Calculated properties

Sn in place of one Mo atom in the top plane of the stepped Mo(321) surface | rev-vdW-DF2 (remark: this method missed its lab check on pure metals) | E_sub (Sn replacing Mo, solid α-Sn and solid Mo references): -1.97 eV | E_segr from a like site at 4.0 Å depth to this site (negative if exothermic): -2.69 eV
SiH2CH3 adsorbed on Co/Si-terminated CoSi(100) | rev-vdW-DF2 | nearest-neighbour Si_ads–Co_surf distance: 2.28 Å | minimum Si-Si bond length between adsorbate and surface: 2.81 Å | nearest-neighbour H_ads–Co_surf distance: 1.58 Å | intra-adsorbate C–H bond length: 1.10 Å | intra-adsorbate C–Si bond length: 1.89 Å | longest intra-adsorbate Si-H bond length: 1.75 Å
substitutional Nb on one Si site 6.1 Å below the Si-terminated CoSi₂(111) surface | RPBE on rescaled rev-vdW-DF2 geometries (remark: the same calculation in rev-vdW-DF2 missed its lab check on pure metals; the thin clean slab is slightly more stable with its upper planes slid) | substitution energy of Nb for Si relative to bulk Nb and bulk Si: 0.42 eV
amorphous Al₂O₃ network, reaction Al-O + NH3 → Al-NH2 + H-O of one molecule with one Al-O bond, single reaction site picked for a low TS: breaking bond 1.83 Å, first shell of attacked Al 5 O, first shell of leaving O 3 Al, angles to the bond at leaving atom 118° and 148° | r2SCAN on r2SCAN+rVV10 geometries (remark: barely checked against measurements; a learned potential made the glass; other bonds change too; probably about 0.2 eV too low, to judge by coupled cluster on molecules; the search is unsure in glasses with a metal; includes a lasting rearrangement of the glass) | transition-state energy relative to the gas-phase molecule and pristine glass: 0.68 eV
Si₂₇C₁₈O₄₅H₅₄ model of porous organosilicate glass (SiCOH) with two methyls for every three silicon atoms, one HCl molecule, energetically preferred site in one glass model, centered 2.91 Å from the nearest atom of the unperturbed network, closest approach H–O at 1.86 Å, guest at rest | r2SCAN+rVV10 (remark: the glass is a bond-switching model) | highest harmonic frequency of the guest (host atoms fixed): 2610 cm⁻¹ | rigid-host harmonic frequency ω of guest mode 2 (in descending order of frequency): 520 cm⁻¹ | 3rd highest harmonic vibrational wavenumber of the guest in the rigid glass: 450 cm⁻¹ | 4th highest harmonic normal-mode frequency of the gas species with the glass network fixed: 100 cm⁻¹ | 5th highest harmonic normal-mode frequency of the gas species with the glass network fixed: 60 cm⁻¹ | 6th highest harmonic normal-mode frequency of the gas species with the glass network fixed: 40 cm⁻¹
octafluorocyclobutane adsorbed on bare Cu(111), molecular adsorption, coverage 1.14 nm⁻² | r2SCAN+rVV10 | shortest nonbonded distance from F of the adsorbed species to Cu of the substrate surface: 3.02 Å
CdS (space group P6₃mc, No. 186), lithium interstitial at the I2 intrinsic stacking fault on the (0001) plane, charge state +1 | DFT-r2SCAN | Q_Bader(Li), lowest-energy fault site: 0.88 e | nearest-neighbour distance of Li at the lowest-energy site in the fault: 2.451 Å | Bader charge of Li far from the fault: 0.90 e | distance between Li and its closest neighboring atom, far from the fault: 2.459 Å
gas-phase dissociative electron attachment e⁻ + SnCl2(OtBu) → SnCl2 + OtBu⁻ | r2SCAN-D4//ωB97X-D3(BJ) (remark: not checked against measurements) | 0 K thermochemical threshold energy: -0.26 eV
substitutional Ta on the Ni site 4.4 Å below the Ni-terminated δ-Ni₂Si(100) surface, lattice parameters b < a < c | BEEF-vdW on rescaled rev-vdW-DF2 geometries (remark: the same calculation in rev-vdW-DF2 missed its lab check on pure metals; the clean slab may be magnetic; run without spin, though it may be magnetic) | Ta_Ni defect formation energy (μ_Ta from solid Ta, μ_Ni from ferromagnetic bulk Ni): 0.97 eV
hydroxylated monoclinic ZrO2(-111), with 4.5 bridging OH per nm², reaction Ru(tmm)(CO)3 → Ru(tmm)(CO)2* + CO (Ru(tmm)(CO)3 = tricarbonyl(trimethylenemethane)ruthenium) at a full inhibitor layer of acetic acid (bound by AcOH + OH* → C2H3O2* + H2O; 4.5 per nm²), less one molecule per cell,, 1.33 nm² cell, gas at 10 Pa | transition-state theory on rev-vdW-DF2//r2SCAN+rVV10 (remark: not checked against measurements; no saddle was found; the products lie above the transition state; with estimated vibrations) | log10(net TOF / s⁻¹) at 150 °C, without competing reactions: -16.1 | log10(net TOF / s⁻¹) at 250 °C, without competing reactions: -13.1 | log10(net TOF / s⁻¹) at 350 °C, without competing reactions: -11.1
isolated TiO₂(001) slab of 6 cation layers cleaved from bulk anatase (I41/amd), 2×2 surface unit cell, area 57 Å², NH₃ adsorbed on both sides, 3 on each | r2SCAN on r2SCAN+rVV10 geometries (remark: not checked against measurements; these methods wrongly put other TiO2 phases below rutile) | relative energy (bulk P42/mnm rutile plus free NH₃ at 0 K taken as zero): 95.8 meV per cation | relative energy of the corresponding bulk phase (bulk rutile, P42/mnm, taken as zero): -42.5 meV per cation
gas-phase reaction [Mg(OEt)2]2 → 2 Mg(OEt)2 | PBE0-D3(BJ) (remark: not checked against measurements) | ΔH_diss(298 K): 286.0 kJ mol⁻¹ | entropy change of the reaction at 298 K and 1 bar: 198 J/(mol K)